{"formula": "carbon interstitial near the interface of nitrided SiO₂ on polar 4H-SiC surfaces", "case": "5.9 Å into the 4H-SiC from interface 1, the Si face, (0001), of 4H-SiC against nitrided SiO2, bonded to 1 C + 2 Si at charge +2, bonded to 1 C + 3 Si at charge -2", "xc": "TASK", "remark": "one site in one model; its rebonding leaves an atom further out short of a bond; the same calculation in HSE06 missed its lab check", "transition level above valence band of 4H-SiC (0/-1) [eV]": 2.19, "transition level above valence band of 4H-SiC (-1/-2) [eV]": 2.21}